DFT results

Q: What does r²SCAN ΔSCF on r²SCAN+rVV10 geometries give for a Hf atom (in C9H21HfO3; bonded to 3 O, and to 2 O of the surface) of the adsorbed product of the step O-H* + Hf(OiPr)4 → O-Hf(OiPr)3* + iPrOH on α-cristobalite SiO2 (101) with silanol number α_OH = 4.9 nm⁻² (single silanols) (adsorbate coverage of 0.61 per nm²) (remark: its lab check passed, but had no case like this; its calibration, in a metal, may not carry over; the product may have lower forms; less sure for a transition metal in a compound)?
A: The Hf 4f7/2 binding energy (referenced to the vacuum level of the adsorbate-free surface, calibrated to one measured line) is 21.93 eV.

Task: estimate the LAK result for cubic CuPt7 (space group Fm-3m) (crystal structure from r2SCAN).
Answer: specific Sharvin conductance, (001) plane 1.47 ×10¹⁵ S/m², specific Sharvin conductance, (110) plane 1.46 ×10¹⁵ S/m² and specific Sharvin conductance, (111) plane 1.38 ×10¹⁵ S/m²

Q: What does ωB97M-V//ωB97X-D3(BJ) give for the gas-phase dissociation TaEtCl4 → TaEtCl3 + Cl (remark: not checked against measurements)?
A: The BDE at 0 K is 3.78 eV.

Task: estimate the PBEsol ΔSCF on r²SCAN+rVV10 geometries result for a C atom (bonded to H and 2 C, and to Hf of the surface) of intact adsorbed acetylacetone (enol) on pristine (-111) facet of m-HfO2 (adsorbate coverage of 0.76 per nm²) (remark: not checked against measurements; at best metastable, as a reacted form is lower).
Answer: ΔE_B(C 1s) relative to gas-phase acacH (C bonded to H and 2 C) -0.76 eV

Q: What does r²SCAN+rVV10 give for the reaction SiMe3(NMe2) → C5H14NSi* + H* (by C-H scission, on the surface's metal atoms; SiMe3(NMe2) = (dimethylamino)trimethylsilane) on pristine (100) surface of TiN (1.16 nm² supercell) (remark: this method missed its lab check on barriers)?
A: The activation energy from the adsorbed state is 1.55 eV and the transition-state level, with the zero of energy at the separated reactants is 0.33 eV.

Q: What does r²SCAN+SOC give for Rh2Si (space group Pnma) (remark: not checked against measurements)?
A: The S_F, summed over both spins is 20.5 Å⁻², the average Fermi velocity is 2.65 ×10⁵ m/s and the Fermi-level DOS per atom is 0.773 states/(eV atom).

Q: What does LC-ωPBE-D3(BJ)/SMD//B3LYP-D4 give for the reaction in which HF2⁻, accompanied by NH4⁺, splits the Si–N bond of the silicon nitride model fragment SiF3-N(SiH3)2 in an aqueous medium (reactants plus 3 explicit H2O, preformed etchant complex conc. 1 M, associative mechanism) (remark: this method missed its lab check; rough, as its top isn't a saddle; ωB97M-V's Si-N barriers are far below those from measured etch rates)?
A: The overall free-energy barrier ΔG‡ (25 °C, largest climb from the reactants or any earlier minimum) is 33.0 kJ/mol and the log10 of the per-bond transition state theory rate in s⁻¹ at 25 °C with 1 M preformed etchant complex is 7.0.

Q: What does scalar-relativistic PBE0 give for a neutral Ar atom interacting with a neutral Lu atom in vacuum (lowest electronic state found, head-on collision, vs. center-of-mass energy) (remark: not checked against measurements)?
A: The apsis of the collision at 1000 eV is 0.589 Å and the apsis of the collision at 3000 eV is 0.4189 Å.

Task: estimate the detailed balance with unit sticking on rev-vdW-DF2 result for SiF4* on Mo(111) (remark: this method missed its lab check on binding energies).
Answer: log₁₀ of the desorption rate coefficient in s⁻¹ at 200 °C 11.9, log₁₀ of the desorption rate coefficient in s⁻¹ at 300 °C 12.3 and log₁₀ of the desorption rate coefficient in s⁻¹ at 400 °C 12.6

Task: estimate the DFT (r2SCAN) result for a Zn atom (bonded to 4 O at 1.91 to 2.06 Å) in amorphous InGaZnO4 of low density (5.53 g/cm³) (defect-free, quenched sample 6) (remark: such values missed their lab check; a learned potential made the glass).
Answer: nuclear quadrupole coupling constant C_Q of ⁶⁷Zn -23.7 MHz and asymmetry η_Q of the quadrupole coupling tensor 0.13

Task: estimate the r²SCAN-D4//ωB97X-D3(BJ) result for electron-impact dissociative attachment of GaH3(PH3) gas forming GaH2(PH3) and H⁻ (remark: not checked against measurements).
Answer: thermochemical threshold at 0 K 2.61 eV

Task: estimate the r²SCAN-D4//ωB97X-D3(BJ) result for gaseous MnBr(CO)3 (name: bromotricarbonylmanganese) (remark: not checked against measurements; the double hybrid and the other functionals disagree).
Answer: ionisation energy (vertical) 9.26 eV

Q: What does r²SCAN+rVV10 give for 2H-MoS2 (P63/mmc) containing 2.3×10²¹ cm⁻³ substitutional As_S defects (6.25% of S sites) (bulk layered crystal, periodic array of neutral dopants, at the undoped r2SCAN+rVV10 lattice, site symmetry 3m) (remark: not checked against measurements)?
A: The mean nearest-neighbour distance of arsenic is 2.528 Å, the As displacement from the substitutional site is 0.18 Å and the average nearest-neighbor distance of the replaced atom in the undoped crystal is 2.405 Å.

Q: What does DFT (r2SCAN) give for Ni replacing Zr at the I_2 fault, (0001) plane, in hexagonal Zr (space group P63/mmc) (remark: this method missed its lab check; a lower structure may be missing)?
A: The Δγ per 1% of sites (dilute random solution estimate) is -11.9 mJ/m².

Q: What does LAK + Boltzmann transport with a constant mean free path give for orthorhombic LaPtSi2 (space group Cmcm) (r2SCAN cell and atomic positions, with b > a > c) (remark: the same calculation in r2SCAN missed its lab check; so anisotropic that a polycrystal's value can lie far from the mean)?
A: The apparent charge-carrier density from the modulus of the mean Hall constant at 295 K is 1.79 ×10²² cm⁻³ and the carrier Hall mobility normalised to a mean free path of 1 nm at 295 K is 2.03 cm2/V·s.

Q: What does ωB97M-V/SMD//B3LYP-D4 with 12 explicit outer waters give for the solution-phase equilibrium C7H4O3²⁻ + [Ni(H2O)6]²⁺ ⇌ [Ni(C7H4O3)(H2O)4]⁰ + 2 H2O (solvent: water) (ligand, in any protonation state: salicylate) (remark: this method missed its lab check; the method's mean absolute error on like measurements is 1.8 log units)?
A: The log K for binding at 25 °C is 10.5 and the standard-state reaction Gibbs free energy (25 °C) is -60.0 kJ/mol.